Simulation summary

r2SCAN+rVV10 predicts that (010)-oriented α-MoO₃ with 10.8 HF/nm² adsorbed on a previously adsorbate-free surface (surface area of 1.29 nm² per cell) (remark: a rebuilt layer, which a real surface needn't reach; from a provisional projection; the slab may be too thin) has an average O-Mo back-bond ICOHP before surface modification (bonds that stay intact, surface O that receives 1 added H) of -5.20 eV and a post-modification mean ICOHP of surviving back bonds to Mo at surface O bonded to 1 added H of -5.38 eV.